First-principles data

At the PBEsol level, Lu₃ScC₃ [Cc] shows a reciprocal of the direction-averaged inverse hole effective mass of 0.122 mₑ, a Hill shear modulus of 52.98 GPa, a polycrystalline Young's modulus (Hill) of 136.5 GPa, a highest Γ-point phonon frequency of the simulation cell of 564.9 cm-1, a ΔE_mix vs. I4̄3d Sc₄C₃ and I4̄3d Lu₄C₃ of 8.528 meV atom⁻¹ and a Voigt-Reuss-Hill Poisson ratio ν_VRH of 0.289.
At the HSE06 level, the Be_Ga defect (site 2 of 2) in α′-Ga₂S₃ [Cc] (site fraction 1/12) (remark: doubtful) shows a cell spin magnetic moment of 1 μ_B.
At the r²SCAN+rVV10 level, the (010) surface plane of Ca₂CrNbO₆ [P2₁/c] (film thickness 5.5 Å) (remark: not the ground state; doubtful: it includes the strain energy of another functional's geometry) shows a γ_surf of 1.59 J/m2.
According to GAM, Zn substituting for Al in AlN [F-43m] (1 in 27) has a cell spin magnetic moment of 1 μ_B and a largest atomic spin magnetic moment of 0.127 μ_B.